First-principles data

| compound | space group | theory | average volume per atom [Å³/atom] |
|---|---|---|---|
| CsPdPuCl6 | P312 | r2SCAN+U | 35.2 |
| Ti7Ni6 | R-3m | r2SCAN | 13.5 |
| Ra2NpN3 | Cmme | r2SCAN | 22.4 |
| MnGeO | P1 | r2SCAN | 14.8 |
| Ca8GaSn2 | C2/m | r2SCAN | 32.4 |
| Ca4Ag5Au2 | P2/m | r2SCAN | 23.7 |
| ordered SrIn0.5Al3.5 | P-4m2 | r2SCAN | 23.0 |
| LaU2O6 | P21 | r2SCAN+U | 14.0 |
| Sc2CuAs2 | P63/mmc | r2SCAN | 18.2 |
| LaCo3Zn2 | P6/mmm | r2SCAN | 15.7 |
| Sr2Ag2NpS5 | C2/m | r2SCAN | 23.7 |
| Y2Zn2Se | R-3m | r2SCAN | 22.1 |
| Y11Ta5O28 | Pm | r2SCAN | 12.9 |
| RbCuThSe3 | Cmcm | r2SCAN+rVV10 | 28.4 |
| C15H12Cl4N4S4 | C2/c | r2SCAN+rVV10 | 12.7 |
| Sr4Pt2Au | R-3m | r2SCAN | 29.1 |
| YNi2B2 | C2/c | r2SCAN | 12.0 |
| Sc3Au5 | P-62m | r2SCAN | 19.2 |
| RbHg2 | Imma | r2SCAN | 34.7 |
| C14H18Cl2N2O2Pd | P21/c | r2SCAN+rVV10 | 9.7 |
| LaZnGe | P-6m2 | r2SCAN | 23.2 |
| RuIr2Sn7 | Fmm2 | r2SCAN | 20.8 |
| ordered CaZnGe0.5Si0.5 | P-6m2 | r2SCAN | 21.3 |
| KLaMnTe3 | Cmcm | r2SCAN+rVV10 | 35.4 |
| Ba7Al4Ge9 | Fmm2 | r2SCAN | 29.1 |
| ordered LaCoGe0.5Si0.5 | P4mm | r2SCAN | 20.5 |
| YAgGa | Imm2 | r2SCAN | 20.9 |
| Cs2Ti6O13 | C2/m | r2SCAN | 13.5 |
| Pb3CdCl8 | C222 | r2SCAN+rVV10 | 32.3 |
| Sr2Ir2Ga | C2/c | r2SCAN | 23.0 |
| Na3Y2UTe6 | C2/m | r2SCAN+rVV10 | 31.8 |
| Ni3InTe2 | I4/mmm | r2SCAN | 19.5 |